Computed values

## CuAlSnSe4 (I-4, tetragonal)
r2SCAN+rVV10 results
formation energy: -0.6 eV/atom

## ScCoRhSn (F-43m, cubic)
r²SCAN results
colour CIELAB (L*): 74
colour CIELAB (a*): -6
colour CIELAB (b*): 5
colour CIELAB (C*): 8

## Ba2PdPt4Sn3 (P-4m2, tetragonal)
r²SCAN results
wavelength (dip in reflectance): 670 nm
reflectance (dip in reflectance): 50 %

## CaMgAgGe2 (I-4m2)
r²SCAN results
volume: 21 Å³/atom

## K3Co2Cl2F5 (Imm2, orthorhombic)
r2SCAN+U shifted to the HSE06 gap results
refractive index at long wavelengths: 1.57
electronic permittivity: 2.47
refractive index at 589 nm: 1.59
birefringence at long wavelengths: 0.036
birefringence at 589 nm: 0.039
Abbe number: 60

## ordered ScIn0.2Al0.8 (P4/mmm, tetragonal)
r²SCAN results
electrons per atom (filled shells, Al 3p): 2.4
band centre from the Fermi level (filled shells, Al 3p): -2.77 eV

## V5Mo7 (C2/m, monoclinic)
r²SCAN results
mean Bader charge (V): 0.54 e
mean Bader charge (Mo): -0.39 e

## (O2)RuF5 (Immm), 99Ru Mössbauer spectrum
r2SCAN+rVV10 results
isomer shift against Ru metal (Ru): -0.12 mm/s
quadrupole coupling (Ru): 1.78 mm/s
field gradient Vzz (Ru): 23.0 ×10²¹ V/m²
field gradient's asymmetry (Ru): 0.01

## AuGeTe3 (C2/m, monoclinic)
r2SCAN+rVV10 results
formation energy: 0.0 eV/atom

## BaOsCl6 (R-3m, rhombohedral)
HSE06 results
calculated band gap: 1.7 eV

## Pt3CuAu2 (P-3m1)
r²SCAN results
mean Bader charge (Pt): -0.16 e
mean Bader charge (Cu): 0.39 e
mean Bader charge (Au): 0.05 e

## ordered YMg0.5Zn0.5 (P4/mmm, tetragonal)
r²SCAN results
mean Bader basin volume (Y): 20.5 Å³
mean Bader basin volume (Mg): 29.4 Å³
mean Bader basin volume (Zn): 30.3 Å³

## Mn2Ni2IrPtAl2 (P-4m2)
r²SCAN results
absorption of a small sphere in water (400 to 700 nm): 19 μm²/μm³
absorption of a small sphere in water (700 to 1350 nm): 8.5 μm²/μm³

## C16H16CuN2S4 (P21/c, monoclinic)
HSE06 results
sizes of the largest moments within atomic spheres (Cu): 0.46 μB

## SiP2S6 (R3, rhombohedral)
r2SCAN+rVV10 results
mean Bader charge (Si): 2.32 e
mean Bader charge (P): 1.15 e
mean Bader charge (S): -0.77 e

## Mn5Pd4Pt (Pmmm, orthorhombic)
r²SCAN results
sizes of spin moments (with spin-orbit coupling, Mn): 4.10 μB